Simulation summary

Within rev-vdW-DF2, the MoSi<sub>2</sub>(10-11) surface reaction CH<sub>3</sub>I* → CH<sub>3</sub>* + I* (hexagonal crystal structure, Si-terminated slab) is found to have a C-I bond length in the transition state (breaking bond) of 2.54 angstrom, a transition-state imaginary-mode wavenumber with immobile slab atoms, sign dropped of 378 cm^-1, a net Bader charge on the adsorbate in the activated complex of -0.13 e and a ZPE(TS) − ZPE(reactant state) of -0.04 eV.